Computed values

Crystal	Space group	System	Method	Remark	Result
TeBr2	P42/mnm	on the lattice of TeI2	GLLB-SC	-	hole effective mass (harmonic mean over directions) 1.988 m_e
Sr3Hf2O7	I4/mmm	on the lattice of Sr3Ti2O7	r2SCAN	doubtful	hole effective mass (harmonic mean over directions) 0.749 m_e
LaYAl2O6	R32, No. 155	under biaxial strain of +2.4% in the (0001) plane	PW91	-	hole effective mass (harmonic mean over directions) 0.969 m_e
WMoS4	Pm, No. 6	under biaxial strain of +1.5% in the (001) plane	PBE+D3(BJ)	-	hole effective mass (harmonic mean over directions) 0.611 m_e; E_strained − E_unstrained 6.611 meV atom⁻¹; average in-plane stress (σxx + σyy)/2 (tensile > 0) 4.155 GPa
HfSi7C8	Pm, No. 6	-	optB86b-vdW	-	hole effective mass (harmonic mean over directions) 1.294 m_e
LuF3	P-3c1, No. 165	uniaxial [0001] strain of +3.6%	PBE+D3	doubtful	hole effective mass (harmonic mean over directions) 3.345 m_e
Ta3SbN4O4	Cm, No. 8	-	PBEsol	doubtful	hole effective mass (harmonic mean over directions) 1.161 m_e
GeSnO4	Cmmm, No. 65	-	r2SCAN	-	hole effective mass (harmonic mean over directions) 1.373 m_e; G_Hill 118.0 GPa; isotropic Young's modulus in the Voigt–Reuss–Hill (VRH) scheme 302.2 GPa; Poisson's ratio (Voigt–Reuss–Hill average) 0.281; vL (polycrystal) 7.645 km/s
Pb2ZrSnO6	Pmm2	-0.75% uniaxial strain along [100]	r2SCAN	-	hole effective mass (harmonic mean over directions) 0.962 m_e; E_strained − E_unstrained 0.653 meV atom⁻¹; uniaxial stress (tension positive) -1.634 GPa
Cs2PbSnBr6	Fm-3m, No. 225	uniaxial [001] strain of +1.6%	revTPSS	-	hole effective mass (harmonic mean over directions) 0.118 m_e
rhombohedral perovskite BiAlO3	-	-	PBEsol	-	hole effective mass (harmonic mean over directions) 1.706 m_e
GaAlO3	R-3c, No. 167	at the lattice parameters of InAlO3	PBE+D3(BJ)	-	hole effective mass (harmonic mean over directions) 0.622 m_e
B2NP	Pmm2, No. 25	-	rev-vdW-DF2	doubtful	hole effective mass (harmonic mean over directions) 0.477 m_e
CdZnSn2O6	R3, No. 146	-	PBEsol	-	hole effective mass (harmonic mean over directions) 2.537 m_e
BN	P-6m2, No. 187	under biaxial strain of +1.5% in the (0001) plane	LDA	doubtful	hole effective mass (harmonic mean over directions) 0.914 m_e
WMoO6	P21, No. 4	under biaxial strain of +2% in the (001) plane	PBEsol	doubtful	hole effective mass (harmonic mean over directions) 1.554 m_e
Ga2Al2SbAs3	Fmm2	+1.8% shear strain between [001] and [010]	PBEsol	-	hole effective mass (harmonic mean over directions) 0.132 m_e; E_strained − E_unstrained 1.175 meV atom⁻¹; shear stress τ 0.854 GPa
Mg2Cd4S3Se3	P3m1, No. 156	pressurized to 6 GPa	GLLB-SC	-	hole effective mass (harmonic mean over directions) 0.490 m_e
Ba2TiOF6	Cc, No. 9	uniaxial [010] strain of +3%	optB86b-vdW	doubtful	hole effective mass (harmonic mean over directions) 1.450 m_e
KFeTe2	C2/c	-	PBE	doubtful: the gap is so narrow that the bands may be inverted	hole effective mass (harmonic mean over directions) 0.830 m_e
GeSiO4	P21, No. 4	uniaxial [100] strain of -1.5%	PBEsol	doubtful	hole effective mass (harmonic mean over directions) 2.721 m_e
In2GaAlS6	R3, No. 146	-	PBEsol+D3(BJ)	-	hole effective mass (harmonic mean over directions) 0.633 m_e
TiSi2O6	C2	+2% uniaxial strain along [010], other dimensions held	r2SCAN	-	hole effective mass (harmonic mean over directions) 2.793 m_e; E_strained − E_unstrained 0.599 meV atom⁻¹; uniaxial stress (tension positive) 1.143 GPa
Ag5Ti2F13	C2/m, No. 12	(001)-plane biaxial strain: +1.5%, cell clamped out of plane	PBEsol	doubtful	hole effective mass (harmonic mean over directions) 4.046 m_e
low-temperature Li3AsO4	-	-	optB88-vdW	-	hole effective mass (harmonic mean over directions) 2.915 m_e
InAl3N4	Pm	+4.5% biaxial strain in the (001) plane	GLLB-SC	-	hole effective mass (harmonic mean over directions) 3.398 m_e
Sr2GaVO6	Fm-3m	-	PBE	doubtful	hole effective mass (harmonic mean over directions) 1.151 m_e
Ge2OF5	C2/m	-	PBEsol	doubtful	hole effective mass (harmonic mean over directions) 2.169 m_e
InAl2BN4	Pm	-	PBE	-	hole effective mass (harmonic mean over directions) 0.721 m_e
Ga3AlIn2N6	P31m	-	PBEsol	-	hole effective mass (harmonic mean over directions) 0.381 m_e
NaLiTaNbO6	R3, No. 146	uniaxial [1-100] strain of +0.5%	RPBE	-	hole effective mass (harmonic mean over directions) 3.506 m_e
Mg3ZnGe2Si2N8	P1	-	mBJ	-	hole effective mass (harmonic mean over directions) 1.838 m_e